Within r2SCAN+rVV10, Mg4AuIn2 (I4/mmm) (face: (0 0 1)) is found to have a Wulff-averaged surface energy of 0.76 J m-2, a flatness of the equilibrium crystal shape of 1.029, an elongation of the Wulff shape of 1, an ECS sphericity of 0.92, a formation energy ΔEf for a 5 nm crystallite of -0.106 eV per atom and a relative area of the {001} form in the equilibrium morphology of 2 %.
the lithium magnesium silicide Li2Mg3Si2 (R3m, rhombohedral) was studied in r2SCAN+rVV10, where its elongation of the Wulff shape equals 1.
Mg2RhIn5 intermetallic (Cmcm, orthorhombic) was studied in r2SCAN meta-GGA, where its shear modulus μ equals 17 GPa and its Young modulus equals 47 GPa.
Within r2SCAN meta-GGA, a neutral N vacancy in Sr3GaN3 (P63/m) (N-rich) is found to have a ΔEf of 1.3 eV.
the strontium gallium lead nitride Sr2GaPbN (P21/m, monoclinic) was studied in r2SCAN meta-GGA, where its shear modulus μ equals 29 GPa and its Young modulus equals 72 GPa.
The (001) surface of stannite Cu2HgGeS4 (I-42m) was studied in r2SCAN+rVV10, where its ionisation energy equals 5.1 eV.
the scandium indium selenide Sc2InSe4 (Cmcm, orthorhombic) was studied in r2SCAN+rVV10, where its shear modulus μ equals 31 GPa and its Young modulus equals 79 GPa.
Within r2SCAN+rVV10, a (11-1) slab of Y3Fe2Ru4 intermetallic (P-1, triclinic) is found to have a surface energy per unit area of 2.1 J m-2.
Within r2SCAN meta-GGA, the yttrium cobalt carbide Y2CoC (Cmcm, orthorhombic) (face: (0 1 0), rich: C) is found to have a minimum surface energy among (010) terminations at the C-rich end of the chemical potential range of 0.63 J m-2 and a work function of the most stable (010) termination in the C-rich limit of 2.78 eV.
the zirconium tin antimonide Zr5SnSb3 (P63/mcm, hexagonal) was studied in r2SCAN meta-GGA, where its shear modulus μ equals 58 GPa and its Young modulus equals 148 GPa.
Within r2SCAN meta-GGA, TmPt7 intermetallic (Fm-3m, cubic) (remark: 4f moments left out) is found to have a magnetic moment of 0.0 μB per atom.
A (100) slab of VS2I2 (P-1, triclinic) was studied in r2SCAN+D4, where its surface energy per unit area equals 0.2 J m-2.
Within r2SCAN meta-GGA, Mn5Co2 intermetallic (R-3m, rhombohedral) is found to have an atomic volume of 13 A^3/atom.
Within r2SCAN meta-GGA, the calcium lead oxide CaPb2O3 (Pnma, orthorhombic) is found to have a formation enthalpy of -1.8 eV per atom.
Within r2SCAN meta-GGA, the iron copper germanide Fe47CuGe16 (I4/mmm, tetragonal) is found to have an atomic volume of 12 A^3/atom.
Within r2SCAN meta-GGA, Al (Fm-3m) is found to have an rms Fermi velocity of 15.71 10⁵ m/s, an intraband plasma frequency for a-axis polarisation of 12.33 eV, a plasma frequency ωp along b of 12.33 eV and a plasma frequency along the c axis of 12.33 eV.
A (111) slab of yttrium palladium phosphide Y4Pd12P (Im-3m, cubic) was studied in r2SCAN meta-GGA (remark: on (111), C next to Pd and Y, H to Pd), where its r2SCAN CH4* dissociation barrier equals 1.09 eV, its r2SCAN CH4(g) dissociative chemisorption barrier equals 0.827 eV and its ETS(CH4 dissociation, r²SCAN) equals 0.83 eV.
Within r2SCAN+rVV10, Tl2CdGeTe4 (I-42m, tetragonal) is found to have a shear modulus μ of 13 GPa and a Young modulus of 35 GPa.
stannite CZGS (I-42m, tetragonal) was studied in HSE06 hybrid DFT, where its theoretical minimum vertical gap between the valence and conduction bands equals 1.63 eV and its bandgap calculated with spin–orbit coupling (SOC) equals 1.62 eV. Experimentally, it has a band gap of 2.25 eV (stannite, 300 K, direct).
Within HSE06 hybrid DFT, Mg5Se4S (Cmc21, orthorhombic) is found to have a formation enthalpy of -1.4 eV per atom.
inverse spinel zinc orthostannate (Imma, orthorhombic) (temperature: 300, carriers: electrons, doping: 19) was studied in r2SCAN meta-GGA, where its n-type power factor anisotropy at 300 K (AMSET, best-axis peak over worst-axis value at the same doping) equals 1.1, its peak n-type ZT at 300 K with an assumed lattice thermal conductivity equals 0.09, its deformation potential Ξ of the conduction band equals 5.8 eV, its electronic dielectric constant supplied to AMSET equals 4.1, its relative permittivity εr (static, AMSET input) equals 10.9 and its polar phonon effective energy ħω_eff equals 64 meV.
the bismuth iron gallium sulfide Bi7FeGa16S32 (I4, tetragonal) was studied in r2SCAN meta-GGA (remark: the magnetic order is undecided), where its max. atomic moment equals 3.69 Bohr magnetons, its net magnetization equals 0.04 T and its energy advantage of parallel spin alignment over the best alternative arrangement equals 0.0 meV per magnetic atom.
CuInTeS (Cc, monoclinic) was studied in r2SCAN+rVV10, where its crystallographic density Dx equals 5.61 g/cm³, its decomposition energy ΔEd (compound minus competing phases) equals 24 meV per atom and its cohesive energy equals 3.53 eV per atom.
A (01-12) slab of AuSiP (R3m, rhombohedral) was studied in r2SCAN meta-GGA (remark: may be polar), where its surface energy per unit area equals 1.1 J m-2.
A (100) slab of zirconium phosphide Zr3P (P42/n, tetragonal) was studied in r2SCAN meta-GGA, where its surface energy per unit area equals 2.0 J m-2.
Within r2SCAN+U, the potassium sodium chromium oxide KNa2CrO4 (I-42m, tetragonal) is found to have a bulk modulus B of 46 GPa.
Cd2SiTe4 (I-42m, tetragonal) was studied in HSE06 hybrid DFT, where its theoretical minimum vertical gap between the valence and conduction bands equals 2.38 eV and its bandgap calculated with spin–orbit coupling (SOC) equals 2.07 eV.
A (10-10) slab of hafnium tin nitride Hf3SnN2 (P63/mmc, hexagonal) was studied in r2SCAN meta-GGA, where its adsorption energy of the undissociated N2 molecule with the r²SCAN meta-GGA equals -1.16 eV.
Within r2SCAN meta-GGA, the bismuth magnesium oxide BiMg2O4 (C2/m, monoclinic) is found to have a crystallographic density Dx of 5.95 g/cm³, a decomposition energy ΔEd (compound minus competing phases) of 139 meV per atom, a cohesive energy of 4.46 eV per atom and a total DOS at the Fermi energy of 0.07 per eV per atom.
A (100) slab of BaIrZn3 intermetallic (Imma, orthorhombic) was studied in r2SCAN+rVV10, where its work function Φ equals 3.4 eV.
the sodium samarium chloride Na3SmCl6 (R3, rhombohedral) was studied in r2SCAN meta-GGA (remark: 4f moments left out), where its magnetic moment equals 0.0 μB per atom.
A (01-12) slab of magnesium aluminum chromium sulfide Mg2AlCr3S8 (R-3m, rhombohedral) was studied in r2SCAN meta-GGA (remark: on (01−12), next to Cr and S), where its dissociative chemisorption energy of H2 with fragments on neighbouring sites at the r²SCAN level equals 0.76 eV.